| Formula | Space group | Method | Formation energy [eV per atom] |
|---|---|---|---|
| rhombohedral FeNbO₃ | R3̄c | PBEsol | -1.84 |